DFT results

Q: What does DFT (r2SCAN) give for tetragonal Rh2TaZn (space group #123)?
A: The V/N is 14.6 Å3/atom.

Q: What does vdW-DF-C09 give for W2OF8 (space group C2/m)?
A: The V/N is 14.9 Å3/atom.

Task: estimate the DFT (LDA) result for ZrCuGa5 (space group P4/mmm).
Answer: average DOS within approximately ±0.2 eV of the Fermi level 0.376 states/eV per atom

Q: What does DFT-PBEsol give for monoclinic Nb8Ni3Ru (space group #12)?
A: The average DOS within approximately ±0.4 eV of the Fermi level is 0.981 states/eV per atom, the VRH shear modulus G is 54.15 GPa, the Hill Young's modulus E_H is 149.2 GPa, the ν_H is 0.377, the polycrystalline longitudinal elastic wave velocity v_l is 5.478 km s⁻¹ and the polycrystalline shear wave velocity is 2.431 km s⁻¹.

Task: estimate the HISS result for tetragonal Al2RhTi (space group #139) (4.5 GPa).
Answer: lowest optical phonon frequency at Γ (imaginary shown as negative) -596.3 1/cm

Q: What does r²SCAN+D4 give for rhombohedral BaCdO8S2 (space group #148)?
A: The V/N is 13.4 Å3/atom.

Task: estimate the rev-vdW-DF2 result for PdPt3Te4 (space group C2/m).
Answer: average DOS within approximately ±0.2 eV of the Fermi level 0.548 states/eV per atom

Q: What does PET-OMat-S (machine-learned potential) give for trigonal Al2CuNi3 (space group #156)?
A: The lowest optical phonon frequency at Γ (imaginary shown as negative) is 71.56 1/cm.

Task: estimate the DFT-PBEsol result for Li2HfWO6 (space group R-3).
Answer: conduction-band effective mass 0.66 m0

Task: estimate the DFT-PBEsol result for Au3Cu (space group I4/mmm) (-2.4% biaxial strain in the (100) plane) (remark: without LO-TO splitting).
Answer: highest optical phonon frequency at Γ 174 1/cm

Task: estimate the SOGGA result for tetragonal BiO4Y (space group #141) (remark: doubtful).
Answer: orientationally averaged electronic relative permittivity ε_r,∞ 5.585 and long-wavelength index of refraction (isotropic average) 2.363

Task: estimate the WC result for cubic AlCuNiZr (space group #216).
Answer: V/N 14.3 Å3/atom

Q: What does DFT (LDA) give for NiAs-type titanium(II) selenide (+2% (11-20) biaxial strain) (remark: doubtful)?
A: The average Fermi velocity is 2.318 10⁵ m/s.

Task: estimate the DFT (r2SCAN) result for monoclinic As3Nb3PSb2Ta3 (space group #5) (-1.5% (001) biaxial strain).
Answer: lowest optical phonon frequency at Γ (imaginary shown as negative) 85.27 1/cm

Q: What does hybrid DFT (HSE06) give for 1T-VS2 (space group P-3m1)?
A: The largest local spin magnetic moment μ_spin is 1.162 μ_B.

Task: estimate the DFT (r2SCAN) result for cubic Ge5Sn3 (space group #215) (remark: without LO-TO splitting).
Answer: highest optical phonon frequency at Γ 247 1/cm

Q: What does GFN1-xTB (tight binding) give for orthorhombic B4P3Sb (space group #38) ([100] axis strained uniaxially by -0.75%)?
A: The V/N is 13.0 Å3/atom.

Q: What does HISS give for orthorhombic H2I4LiRb (space group #23)?
A: The calculated bandgap is 5.04 eV.

Q: What does DFT (r2SCAN) give for orthorhombic SnTi5 (space group #65)?
A: The average DOS within approximately ±0.2 eV of the Fermi level is 1.055 states/eV per atom, the polarization-averaged intraband plasma energy is 2.313 eV and the orientation-averaged ρλ product is 21.00 10⁻¹⁶ Ω m².

Q: What does DFT (r2SCAN) give for orthorhombic C3VZr2 (space group #71) (with the lattice vectors of Zr2TiC3)?
A: The average DOS within approximately ±0.2 eV of the Fermi level is 0.368 states/eV per atom, the polarization-averaged intraband plasma energy is 4.209 eV and the orientation-averaged ρλ product is 13.52 10⁻¹⁶ Ω m².

Q: What does r²SCAN+SOC give for tetragonal Se4Sn5Te (space group #139) (remark: doubtful: it includes the strain energy of another functional's geometry)?
A: The formation energy from the elements is -0.35 eV per atom.

Task: estimate the DFT-PBEsol result for trigonal rubidium tellurite (space group #150) (with the lattice vectors of Cs2TeO3).
Answer: calculated bandgap 3.50 eV

Q: What does hybrid DFT (HSE06) give for rhombohedral CsInO2 (space group #166)?
A: The calculated bandgap is 3.57 eV.

Q: What does M08-HX give for InAlAsBi (space group P-4m2) (on the lattice of InAlAsSb)?
A: The calculated bandgap is 2.30 eV.

Q: What does DFT (r2SCAN) give for Cs2KCoH6 (space group Fm-3m) (remark: without LO-TO splitting)?
A: The highest optical phonon frequency at Γ is 1705 1/cm.

Task: estimate the hybrid DFT (HSE06) result for trigonal Cr2O6Pb (space group #162).
Answer: largest local spin magnetic moment μ_spin 1.098 μ_B

Q: What does DFT (LDA) give for tetragonal CMgNi2Rh (space group #123) (with the lattice vectors of MgCoNi2C)?
A: The magnetic moment is 0.00 μB/atom.

Task: estimate the DFT (r2SCAN) result for trigonal GaInY (space group #156) (remark: doubtful: it relaxed to a cell whose proportions differ from the given one's by over 8%).
Answer: V/N 23.5 Å3/atom

Task: estimate the HISS result for trigonal S2Se4SiSn2 (space group #156) (2 GPa).
Answer: calculated smallest valence-to-conduction band gap at the same k-point 1.691 eV

Task: estimate the DFT (r2SCAN) result for monoclinic LuS4Ta (space group #15) (+1.5% strain along the [001] axis, no transverse cell relaxation).
Answer: lowest optical phonon frequency at Γ (imaginary shown as negative) 68.28 1/cm

Q: What does DFT-PBEsol give for monoclinic AgSe2Y (space group #12)?
A: The V/N is 24.8 Å3/atom.

Task: estimate the PBEsol+D3(BJ) result for monoclinic Ge2H6KNa (space group #6).
Answer: orientationally averaged electronic relative permittivity ε_r,∞ 4.105 and long-wavelength index of refraction (isotropic average) 2.026